Simulation summary

Task: estimate the r2SCAN+rVV10 with HSE06 band edges result for NdSe(100) deposited on InSe(0001) [P-6m2] (remark: this method failed a lab check: a barrier's change between two metals on one substrate; 4f levels left out).
Answer: electron barrier 0.36 eV and hole barrier 0.74 eV

Task: estimate the r2SCAN+rVV10 result for I4/m Ti5Te4(110) on P2/c InNbO4(010) (remark: this method failed a lab check: work of separation).
Answer: work of separation 1.12 J/m²

Task: estimate the r2SCAN+rVV10 with HSE06 band edges result for Tl(0001) on Ca-ended CaSnO3(010) (orthorhombic perovskite structure).
Answer: electron barrier 0.79 eV

Task: estimate the a dielectric-dependent hybrid with spin–orbit coupling result for a K0.5Na0.5TaO3/Sr0.5Pb0.5Zr0.5Ti0.5O3 heterostructure, coherently strained to (001)-oriented PbTiO3.
Answer: hole barrier from the first layer into the second -1.218 eV, calculated first layer's gap 3.955 eV and calculated second layer's gap 3.287 eV

Q: What does HSE06 with spin–orbit coupling give for an Al0.5625Ga0.4375As0.5625Sb0.4375/GaAsSb (37.5% Sb) heterostructure, coherently strained to (001)-oriented InP?
A: The electron barrier from the first layer into the second is -0.540 eV, the hole barrier from the first layer into the second is -0.281 eV, the calculated first layer's gap is 1.457 eV and the calculated second layer's gap is 0.637 eV.

Task: estimate the r2SCAN+rVV10 result for Ibam Ba2ZnSb2(110) on R-3m RbSmO2(10-14).
Answer: work of separation 0.50 J/m², shortest distance across 2.50 Å and interface dipole 0.66 eV

Q: What does r2SCAN+rVV10 give for NaCl(110) grown on hexagonal MoTe2(0001)?
A: The work of separation is 0.24 J/m², the shortest distance across is 3.39 Å and the interface dipole is 0.20 eV.

Q: What does HSE06 with spin–orbit coupling give for an AlGaAs (87.5% Al)/AlAsP (31.25% P) heterostructure, coherently strained to (001)-oriented GaAs?
A: The electron barrier from the first layer into the second is -0.217 eV, the hole barrier from the first layer into the second is 0.182 eV, the calculated first layer's gap is 1.965 eV and the calculated second layer's gap is 1.930 eV.

Q: What does r2SCAN+rVV10 give for an AgI(110)/InGaSb2(100) [zincblende (110)] heterostructure (remark: not checked against measurements)?
A: The valence offset (film less substrate) is -0.94 eV and the conduction offset (film less substrate) is 0.76 eV.

Q: What does r2SCAN+rVV10 give for Au(100) grown on CaZrO3(010) (remark: this method failed a lab check: work of separation)?
A: The work of separation is 1.09 J/m².

Task: estimate the r²SCAN result for crystalline Ni3Nb on amorphous Al2O3 with 2 O/nm² between them (remark: a learned potential made the glass).
Answer: work function of the parted electrode 4.721 eV and unrelaxed work of separation 2.859 J/m²

Q: What does r2SCAN+rVV10 give for Ta3Al2C(110) grown on ZnSe(110) (remark: this method failed a lab check: work of separation)?
A: The work of separation is 1.67 J/m².